| compound | symmetry | system | theory | remark | formation energy ΔEf with the Fermi level at the center of the bandgap [eV] |
|---|---|---|---|---|---|
| CuNb3O8 | P21/c | Dy on Cu's site, in the growth that favours it most | r2SCAN with HSE06 band edges | further charges may be stable | 1.74 |
| Mg1 N2 Zn2 | P-3m1 | N vacancy defect (v_N), chemical potential limit: equilibrium with host decomposition phases | r2SCAN with HSE06 band edges | further charges may be stable | 0.51 |
| InGaAs2 | I-42d | As on In's site, in the growth that favours it most | r2SCAN+rVV10 with HSE06 band edges | - | 1.27 |
| Ag2 Be1 Se4 Sn1 | I-4 | substitutional Sb on the Sn site (Sb_Sn), optimal growth conditions for forming the defect | r2SCAN+rVV10 with HSE06 band edges | - | 0.75 |
| rhombohedral perovskite lanthanum gallate | - | substitutional F on the O site (F_O), optimal growth conditions for forming the defect | r2SCAN with HSE06 band edges | - | 0.18 |
| Ba2MgC6O6N6 | R-3 | K on Ba's site, in equilibrium with the phases into which the crystal would decompose | r2SCAN with HSE06 band edges | further charges may be stable | 0.82 |
| BaAgSeF | P4/nmm | La on Ba's site, in the growth that favours it most | r2SCAN with HSE06 band edges | further charges may be stable | 0.36 |
| CaMgSi₂O₆ (calcium magnesium metasilicate) | C2/c | H interstitial defect (Hᵢ), optimal growth conditions for forming the defect | r2SCAN with HSE06 band edges | - | 1.27 |
| F5 Ga1 Mg1 | C222₁ | substitutional O on the F site (O_F), under growth conditions most conducive to the defect, on the 4a site at (0.66, 0, 0) | r2SCAN with HSE06 band edges | - | 1.81 |
| Ba1 S3 Sn1 | Pnma | substitutional Al on the Sn site (Al_Sn), optimal growth conditions for forming the defect | r2SCAN+rVV10 with HSE06 band edges | - | 1.02 |
| CuAu-ordered GaAs₀.₅P₀.₅ | P-4m2 | As-on-P antisite (As_P), optimal growth conditions for forming the defect | r2SCAN with HSE06 band edges | - | 0.02 |
| NaPO₃ (sodium metaphosphate) | P-1 | substitutional F on the O site (F_O), Wyckoff 2i, x = 0.13, y = 0.73, z = 0.51, growth conditions giving the defect its lowest formation energy | r2SCAN with HSE06 band edges | - | 0.97 |
| ordered Ga₀.₂₅Al₀.₇₅N | Pm | substitutional C on the N site (C_N), under growth conditions most conducive to the defect, on the 1a site at (0.39, 0, 1.0) | r2SCAN with HSE06 band edges | - | 2.68 |
| Ag1 La3 O6 | P2/m | La self-interstitial (Laᵢ), chemical potential limit: equilibrium with host decomposition phases | r2SCAN with HSE06 band edges | further charges may be stable | 1.50 |
| orthorhombic bismuth metasilicate | Cmc2₁ | substitutional F on the O site (F_O), 8b position, fractional coordinates 0.25, 0.49, 0.22, optimal growth conditions for forming the defect | r2SCAN with HSE06 band edges | - | 0.04 |
| Ba1 Ga2 O8 Si2 | C2/c | Ga-on-Si antisite (Ga_Si), 8f site at (0.14, 0.07, 0.9), most favorable growth conditions for the defect | r2SCAN with HSE06 band edges | - | 1.04 |
| CaTiSiO₅ (calcium titanium silicate) | C2/c | substitutional N on the O site (N_O), 8f site at (0.1, 0.21, 0.62), most favorable growth conditions for the defect | r2SCAN with HSE06 band edges | further charges may be stable | 2.27 |
| brannerite-type MgV2O6 | C2/m | Al on Mg's site, in the growth that favours it most | r2SCAN with HSE06 band edges | further charges may be stable | 0.07 |
| cubic perovskite potassium magnesium trifluoride | - | Mg-on-K antisite (Mg_K), optimal growth conditions for forming the defect | r2SCAN with HSE06 band edges | - | -0.05 |
| zinc-blende Ge₀.₅Si₀.₅ | F-43m | substitutional K on the Ge site (K_Ge), optimal growth conditions for forming the defect | r2SCAN with HSE06 band edges | - | 5.14 |
| Cu₂O₃ (dicopper trioxide) | Fdd2 | Cu vacancy defect (v_Cu), chemical potential limit: equilibrium with host decomposition phases | r2SCAN with HSE06 band edges | - | 1.52 |
| Ba2 O9 P2 Te1 | P-1 | substitutional Sb on the Te site (Sb_Te), optimal growth conditions for forming the defect | r2SCAN with HSE06 band edges | - | 0.17 |
| Ge1 S3 Si1 | P2₁/c | substitutional F on the S site (F_S), crystallographic site 4e at (0.05, 0.66, 0.9), synthesis conditions most favoring the defect | r2SCAN+rVV10 with HSE06 band edges | further charges may be stable | 1.05 |
| CuScS2 | P3m1 | P on S's site, site 1c at 2/3 1/3 0.14, in the growth that favours it most | r2SCAN with HSE06 band edges | - | 0.66 |